[ωB97M-V/C-PCM//B3LYP-D4] the aqueous reaction H3PO4 + SiH(OSiH3)3 → P(O)(OH)2(OSiH(OSiH3)2) + SiH3(OH), undissociated molecules at 1 mol/L in pure water, no explicit solvent (remark: checked against only a few measurements): ΔG at 25 °C = 16.7 kJ/mol
[DLPNO-CCSD(T)/CBS//B3LYP-D4 plus ωB97M-V/SMD solvation] aqueous process that converts H2O2 + Sc(OH)2(NHSc(OH)2(H2O))(H2O) to Sc(OH)2(OOH)(H2O) + Sc(OH)2(NH2)(H2O), undissociated molecules at 1 mol/L in pure water, no explicit solvent (remark: checked against only a few measurements): ΔG at 25 °C = -62.2 kJ/mol
[DLPNO-CCSD(T)/CBS//B3LYP-D4 plus ωB97M-V/SMD solvation] HF + SiH(OH)2(GeH3) reaction yielding SiHF(OH)2 + GeH4 in water, undissociated molecules at 1 mol/L in pure water, no explicit solvent (remark: checked against only a few measurements; the continuum hydrates HF too weakly): ΔG at 25 °C = -146.2 kJ/mol
[ωB97M-V/C-PCM//B3LYP-D4] aqueous process that converts H2O + Zn(OH)(OSn(OH)3)(H2O)2 to Sn(OH)4 + Zn(OH)2(H2O)2, undissociated molecules at 1 mol/L in pure water, no explicit solvent (remark: checked against only a few measurements): ΔG at 25 °C = 9.4 kJ/mol
[PBE0-D3(BJ)/SMD//B3LYP-D4] aqueous reaction H3PO4 + Sc(OH)2(OScF(OH)(H2O))(H2O) → ScF(OH)(OP(O)(OH)2)(H2O) + Sc(OH)3(H2O), undissociated molecules at 1 mol/L in pure water, no explicit solvent (remark: checked against only a few measurements): ΔG at 25 °C = -11.9 kJ/mol
[r²SCAN-D4/SMD//B3LYP-D4] CH3C(O)OOH + SiH(GeH3)(SiH3)2 reaction yielding CH3COOH + SiH(GeH3)(SiH3)(OSiH3) in water, undissociated molecules at 1 mol/L in pure water, no explicit solvent (remark: checked against only a few measurements): ΔG at 25 °C = -460.3 kJ/mol
[ωB97M-V/C-PCM//B3LYP-D4] H2O2 + SiH(OH)2(SiH3) reaction yielding H2O + SiH(OH)2(OSiH3) in water, undissociated molecules at 1 mol/L in pure water, no explicit solvent (remark: checked against only a few measurements): ΔG at 25 °C = -551.4 kJ/mol
[r²SCAN-D4/SMD//B3LYP-D4] aqueous process that converts H2O2 + Sc(OH)2(OSc(OH)2(H2O))(H2O) to Sc(OH)2(OOH)(H2O) + Sc(OH)3(H2O), undissociated molecules at 1 mol/L in pure water, no explicit solvent (remark: checked against only a few measurements): ΔG at 25 °C = 19.3 kJ/mol
[PBE0-D3(BJ)/SMD//B3LYP-D4] HCl + Zr(OH)3(NHZrF3) reaction yielding ZrF3Cl + Zr(OH)3(NH2) in water, undissociated molecules at 1 mol/L in pure water, no explicit solvent (remark: checked against only a few measurements): ΔG at 25 °C = -79.0 kJ/mol
[ωB97M-V/SMD//B3LYP-D4] HF + Si(OH)2(OSiH3)2 reaction yielding H2O + SiF(OH)(OSiH3)2 in water, undissociated molecules at 1 mol/L in pure water, no explicit solvent (remark: checked against only a few measurements; the continuum hydrates HF too weakly): ΔG at 25 °C = -30.9 kJ/mol, electronic reaction energy = -40.3 kJ/mol
[DLPNO-CCSD(T)/CBS//B3LYP-D4 plus ωB97M-V/SMD solvation] SiF(SiH3)3 + H2O2 reaction yielding HF + Si(OOH)(SiH3)3 in water, undissociated molecules at 1 mol/L in pure water, no explicit solvent (remark: checked against only a few measurements; the continuum hydrates HF too weakly): ΔG at 25 °C = 42.1 kJ/mol
[ωB97M-V/C-PCM//B3LYP-D4] process H2O2 + Zr(OH)3(OHf(OH)3) → Hf(OH)3(OOH) + Zr(OH)4 in the aqueous phase, undissociated molecules at 1 mol/L in pure water, no explicit solvent (remark: checked against only a few measurements): ΔG at 25 °C = -4.4 kJ/mol
[ωB97M-V/C-PCM//B3LYP-D4] the aqueous reaction H2O2 + SiF(OH)(SiH3)2 → H2O + SiF(OH)(SiH3)(OSiH3), undissociated molecules at 1 mol/L in pure water, no explicit solvent (remark: checked against only a few measurements): ΔG at 25 °C = -549.8 kJ/mol
[LC-ωPBE-D3(BJ)/SMD//B3LYP-D4] H3PO4 + GeH2(SiH3)2 reaction yielding P(O)(OH)2(OGeH2SiH3) + SiH4 in water, undissociated molecules at 1 mol/L in pure water, no explicit solvent (remark: checked against only a few measurements): ΔG at 25 °C = -10.1 kJ/mol
[r²SCAN-D4/SMD//B3LYP-D4] aqueous reaction HCl + [Si(OH)3(OAl(OH)3)]⁻ → Si(OH)4 + [AlCl(OH)3]⁻, undissociated molecules at 1 mol/L in pure water, no explicit solvent (remark: checked against only a few measurements): ΔG at 25 °C = -25.9 kJ/mol
[LC-ωPBE-D3(BJ)/SMD//B3LYP-D4] CH3C(O)OOH + GeH(GeH3)(SiH3)2 reaction yielding CH3COOH + GeH(GeH3)(SiH3)(OSiH3) in water, undissociated molecules at 1 mol/L in pure water, no explicit solvent (remark: checked against only a few measurements): ΔG at 25 °C = -409.9 kJ/mol